Simulation summary

crystal & symmetry & theory & compression modulus [GPa] \\
\hline
trigonal GaAl$_{2}$C & P3m1 & r2SCAN & 84 \\
hexagonal V$_{9}$CON$_{7}$ & P$\bar{6}$m2 & r2SCAN & 345 \\
monoclinic BeB$_{11}$C$_{3}$ & Cm & r2SCAN & 246 \\
trigonal ordered TaGe$_{0.25}$Si$_{1.75}$ & P3$_{2}$12 & r2SCAN & 192 \\
half-Heusler ScNiSb & - & r2SCAN & 113 \\
tetragonal ordered K$_{0.5}$Li$_{0.5}$Si & I4$_{1}$/acd & r2SCAN & 15 \\
tetragonal Al$_{2}$IrO$_{6}$ & P4$_{2}$/mnm & r2SCAN & 244 \\
monoclinic Mo$_{3}$C$_{2}$ & C2/m & LDA & 265 \\